Calculated properties

compound & symmetry & functional & calculated VBM–CBM gap [eV] \\
\hline
InAl3N4 & Amm2 & TASK & 3.12 \\